Calculated properties

At the r2SCAN ΔSCF on r2SCAN+rVV10 geometries level, a surface Ru atom (bonded to H, 6 Al and 4 Ru, and to P of the adsorbate; 0.1 Å above the adsorbate-free surface's top heavy atom; one of 2 alike) beside reacted PH3 (split into HP (on Ru) and 2 × H (on Ru)) on clean RuAl(110) (adsorption density 1.00 nm⁻²) (remark: its lab check passed, but had no case like this; other products may be lower) shows a Ru 3d5/2 binding energy shift relative to the substrate peak of 0.56 eV, a Ru 3d5/2 CLS in the initial-state approximation, relative to the substrate peak of 0.48 eV and a ΔBE_final(Ru 3d5/2) vs. substrate peak of 0.08 eV.